| compound | space group | theory | wire-grid extinction ratio at 248 nm [dB] | wire-grid transmittance at 248 nm [%] |
|---|---|---|---|---|
| lead palladium oxide | Imma, orthorhombic | Meep, on r2SCAN | 37.7 | 43 |